DFT results

When cubic HfO₂ is calculated with HSE06@PBE, the theoretical E_gap is 5.6 eV. In the lab, HfO2 (phase not stated) shows a band gap of 5.65 eV (indirect).
When tetragonal KLaAu₄O₈ (I-4) is calculated with PBEsol, the volume is 14 Å3/atom.
When rhombohedral Ge₉Si (R3m) (under biaxial strain of -1.2% in the (0001) plane) is calculated with LDA, the volume is 22 Å3/atom.
When Ga2Al2N3P (Pmm2) is calculated with PET-OMAD-S (machine-learned potential), the heat of formation is -0.7 eV/atom.
We ran LAK on fluorite-type AuAl₂ (ε_[111] = -1%, uniaxial) and found that its theoretical E_gap is 0.0 eV. Experiment gives unstrained AuAl2 (Fm-3m) a band gap of 0 eV (a metal, no gap).
When hexagonal TiP (P6₃/mmc) is calculated with PBEsol, the volume is 15 Å3/atom.
We ran WC on SnGe (I-4m2) and found that its average DOS within approximately ±0.2 eV of the Fermi level is 0.429 states/eV per atom and its mean carrier speed at the Fermi energy is 12.54 10⁵ m/s.
We ran CHGNet 0.3.0 (machine-learned potential) on orthorhombic Fe₂CoPt₂Ir₃ (Pmm2) (under biaxial strain of -3% in the (010) plane) and found that its volume is 13 Å3/atom.
When CuTiO2 (R3m) is calculated with PBEsol, the volume is 10 Å3/atom.
We ran PBEsol on cubic Ta₄InTe₄Se₄ (F-43m) and found that its heat of formation is -0.5 eV/atom.
When orthorhombic Nb₂O₅ (Pmm2) (under biaxial strain of +0.8% in the (010) plane) is calculated with PBEsol, the unit cell dimension a is 3.838 Å, the unit cell dimension b is 7.277 Å, the lattice parameter c is 6.234 Å, the mass density is 5.071 g/cm^3, the mean nearest-neighbour distance is 1.922 Å and the shortest O nearest-neighbour distance is 1.885 Å. Experimentally, unstrained Nb2O5 (phase not stated) has a density of 4.7 g/cm³.
We ran LDA on orthorhombic Co₂NiAg (Pmm2) and found that its magnetic moment per atom is 1.0 Bohr magnetons per atom.
When rhombohedral Al₄P₃As (R3m) (ε_[1-100] = -3%, uniaxial) is calculated with PBE, the electron band mass is 0.35 mₑ.
When rhombohedral Al₂InGaO₆ (R3) (fixed Sc₂InGaO₆ cell) is calculated with PBEsol, the theoretical E_gap is 1.9 eV.
We ran SevenNet-l3i5 (machine-learned potential) on TaSiC2 (P3m1) (-0.5% biaxial strain in the (10-10) plane) and found that its strain energy Es is 0.629 meV atom⁻¹ and its mean biaxial stress (tension positive) is -1.635 GPa.
When hexagonal Pt₂Si is calculated with r²SCAN, the average DOS within approximately ±0.2 eV of the Fermi level is 0.194 states/eV per atom.
We ran r²SCAN on Hf2WC3 (I4/mmm) and found that its volume is 12 Å3/atom.
We ran PBE on Li4AuF5 (R-3m) and found that its theoretical Eg (direct) is 1.075 eV.
When tetragonal Ca₂FeSnO₆ (P4/mmm) (fixed Sr₂FeSnO₆ cell) is calculated with LDA (remark: doubtful), the average DOS within approximately ±0.2 eV of the Fermi level is 0.111 states/eV per atom and the spin polarisation near the Fermi level is -16.70 %.
When cubic Cu₂Se (Pn-3m) is calculated with PBE+U (remark: doubtful), the directionally averaged hole effective mass (harmonic mean) is 2.683 mₑ. Experimentally, Cu2Se (phase not stated) has a hole mass of 0.5 m_e (300 K).
We ran LDA on tetragonal CuSn₃O₄ (P4mm) (under biaxial strain of +1.5% in the (100) plane) and found that its theoretical E_gap is 0.0 eV.
When tetragonal BaAl₂TiO₆ (P4/mmm) is calculated with r²SCAN, the directionally averaged hole effective mass (harmonic mean) is 1.890 mₑ.
When LaCeH6 (R-3m) is calculated with PBE, the heat of formation is -0.5 eV/atom.
When tetragonal ZrSiO (P4/nmm) is calculated with PBEsol, the mass density is 5.754 g/cm^3, the mean nearest-neighbour distance is 2.231 Å, the unit cell dimension a is 3.280 Å, the lattice parameter c is 7.261 Å and the average nearest-neighbor distance at the 9-coordinate O site is 2.561 Å.
When GaVO4 (Cmmm) is calculated with r²SCAN, the volume is 10 Å3/atom.
When trigonal Hg₃Se₂Te (P3m1) is calculated with WC, the theoretical E_gap is 0.0 eV.
We ran RPBE on a two-dimensional structure of VSiCSn (remark: not the ground state) and found that its magnetic moment per atom is 1.0 Bohr magnetons per atom.
We ran PBE on FePt2Ni (Pmmm) (+2.4% uniaxial strain along [001]) and found that its magnetic moment per atom is 1.1 Bohr magnetons per atom.
We ran PBE on orthorhombic HfZr₂NbO₈ (Pmm2) and found that its maximum distance from Hf to its first-shell neighbors is 2.069 Å.
When rhombohedral InGaPSb (R3m) (P = 3 GPa) is calculated with MACE-MPA-0 (machine-learned potential), the elastic stiffness constant C44 is 22.28 GPa, the Voigt-Reuss-Hill Poisson ratio ν_VRH is 0.337, the polycrystalline P-wave velocity is 4.462 km s⁻¹, the aggregate shear-wave velocity VS is 2.212 km s⁻¹ and the Debye characteristic temperature from elastic data is 247.3 K.
We ran HSEsol on hexagonal NaZnP (P6₃mc) and found that its theoretical E_gap is 1.3 eV.
When Ge3Si5 (P3m1) (-0.5% biaxial strain in the (0001) plane) is calculated with PET-MAD-S 1.6 (machine-learned potential), the softest optical mode frequency at q = 0 (negative if unstable) is 68.20 cm⁻¹.